Computed values

Within LAK, YIr2Si2 (I4/mmm) (remark: not checked against measurements) is found to have a ρ₀λ product along a (constant mean free path approximation) of 21.5 ×10⁻¹⁶ Ω m², a product of bulk resistivity and electron mean free path for current along c, with constant mean free path of 12.3 ×10⁻¹⁶ Ω m² and a ρλ averaged over directions at constant λ of 17.2 ×10⁻¹⁶ Ω m². MgZn2-type KPb₂ (DFT-r2SCAN optimised crystal structure) was studied in r2SCAN + Boltzmann transport with a constant mean free path (remark: this method missed its lab check; the bands' parts of the mean Hall coefficient nearly cancel, so unequal scattering could change even its sign), where its ordinary low-field Hall coefficient R_H for B ∥ a at 295 K (negative for electrons) equals -2.30 ×10⁻¹⁰ m³/C, its ordinary Hall resistivity per unit field ρ_H/B at 295 K for weak B along c (negative for electron-like conduction) equals 0.800 ×10⁻¹⁰ m³/C and its orientationally averaged weak-field ordinary Hall coefficient at 295 K equals -1.26 ×10⁻¹⁰ m³/C. Within HSE06 (partly with r2SCAN force constants) + T-matrix and Boltzmann transport, an iron interstitial defect in silicon (1×10^20 uncharged defects per cm³, each with 2 unpaired electrons) (remark: the same calculation in r2SCAN missed its lab check; leaves out scattering by the defect's spin or reorientation; from a small supercell, whose images affect the defect strongly) is found to have a mode-averaged phonon-defect scattering rate at 1 THz with only the interatomic force constants (IFCs) perturbed of 0.0020 ns⁻¹, a mode-averaged phonon-defect scattering rate at 1.5 THz with only the interatomic force constants (IFCs) perturbed of 0.014 ns⁻¹, a mode-averaged phonon-defect scattering rate at 2 THz with only the interatomic force constants (IFCs) perturbed of 0.070 ns⁻¹, a mode-averaged phonon-defect scattering rate at 3 THz with only the interatomic force constants (IFCs) perturbed of 1.6 ns⁻¹, a mode-averaged phonon-defect scattering rate at 4 THz with only the interatomic force constants (IFCs) perturbed of 19 ns⁻¹ and a mode-averaged phonon-defect scattering rate at 6 THz with only the interatomic force constants (IFCs) perturbed of 38 ns⁻¹. Within r2SCAN, MgCu4In (F-43m) is found to have a cell length a of 6.9857 Å. Experiment gives it a = 7.059 Å (X-ray diffraction). the gas-phase dissociative ionization e⁻ + BH2(OMe) → BH(OMe) + H⁺ + 2 e⁻ was studied in ωB97M-V//ωB97X-D3(BJ) (remark: not checked against measurements), where its thermochemical threshold at 0 K equals 17.93 eV. A hydrogen interstitial defect in gallium(III) phosphide (charge 0, spin 1/2, about C3v symmetry, nucleus: H with 1 P at 1.50 Å, part of the defect, 4.13 Å from the atom with the most spin) was studied in HSE06 (remark: this charge is never the stable one), where its ¹H Fermi contact coupling equals 408 MHz, its electron–nuclear dipolar coupling A_dip of ¹H (A∥ = A_iso + 2A_dip) equals 0.65 MHz, its atomic spin population (Voronoi partitioning) equals 0.201 electrons, its s-orbital spin population in the atom's PAW sphere equals 0.104 electrons and its p-orbital spin population in the atom's PAW sphere equals -0.001 electrons. Within r2SCAN ΔSCF on r2SCAN+rVV10 geometries, a surface O atom (bonded to 2 Ga, and to Zn of the adsorbate; 1.2 Å below the adsorbate-free surface's top heavy atom) beside the adsorbed product of the step O-ZnEt* + H2O → O-Zn(OH)* + C2H6 (earlier: ZnEt2 binds at O-H and loses Et as C2H6) on InGaZnO₄ (amorphous, 6.9 surface OH per nm²) (surface coverage 0.86 nm⁻²) (remark: its lab check passed, but had no case like this; one small patch, and a learned potential made the glass; the surface is metastable, as it has a lower form; the product may have lower forms) is found to have an O 1s core ionization energy (relative to the vacuum level of the surface with no adsorbate, calibrated using one experimental peak) of 535.74 eV, an E_B(O 1s) − E_B(substrate O 1s) of 1.19 eV, an initial-state component of the O 1s binding energy shift with respect to the substrate line of 0.62 eV and a screening component of the substrate-referenced oxygen 1s binding-energy shift of 0.57 eV. AsFBr⁺ formation from gaseous AsFBr₂⁺ by neutral loss of Br was studied in ωB97M-V//ωB97X-D3(BJ) (remark: not checked against measurements), where its fragmentation energy at 0 K equals 0.96 eV. An O atom (bonded to 2 In and 1 Ga; 3.13 Å from the defect) at interstitial H (charge -1; as a hydroxyl; nearest metals Zn at 2.4 Å, Zn at 2.5 Å, In at 2.8 Å, In at 2.9 Å and In at 2.9 Å) in amorphous In-Ga-Zn oxide (In:Ga:Zn = 2:2:1) was studied in r2SCAN (remark: such values missed their lab check; a learned potential made the glass; metals trap two of the electrons, and in HSE06 such forms are almost never as stable as charge +1; includes a lasting rearrangement of the glass), where its ¹⁷O quadrupole coupling C_Q (eQV_zz/h) equals 3.97 MHz and its EFG asymmetry parameter η equals 0.51. Within HSE06+rVV10 on r2SCAN+rVV10 geometries, single Ti atom on freestanding monolayer 1H-WSe₂ with a V_W defect (remark: the same calculation in r2SCAN+rVV10 missed its lab check) is found to have an E_ads at the most favorable site, referenced to the isolated atom, positive for binding of 11.51 eV and an energy change from an adatom on the pristine sheet to the most stable site of -10.15 eV. Copper on the aluminum site in aluminum antimonide (q = -2, without phonon-carrier scattering) was studied in HSE06 (partly with r2SCAN force constants) + T-matrix and Boltzmann transport (remark: the same calculation in r2SCAN missed its lab check on dopants that give free carriers; the defect's scattering is probably a little low), where its κ_lat(300 K) at a defect concentration of 1×10¹⁷ cm⁻³ equals 68.5 W/(m·K), its k_L (300 K, defect conc. 1e18 cm⁻³) equals 67.5 W/(m·K), its k_L (300 K, defect conc. 1e19 cm⁻³) equals 59.9 W/(m·K), its phonon thermal conductivity at 300 K and a defect density of 1 × 10²⁰ cm⁻³ equals 35.9 W/(m·K) and its lattice thermal conductivity (LTC) with 1 × 10^21 defects/cm^3 at T = 300 K equals 14.7 W/(m·K). Within transition-state theory on r2SCAN+rVV10, one Cu adatom on Cu(111) with substitutional Ge at x = 0.25 in the first atomic layer (remark: not checked against measurements; the added element's arrangement is assumed; only a scale, as the barrier is under 3 kT) is found to have a site-to-site jump frequency per path along the easiest direction at 250 °C of 1.5e+11 s⁻¹ and a site-to-site jump frequency per path along the easiest direction at 400 °C of 2.6e+11 s⁻¹.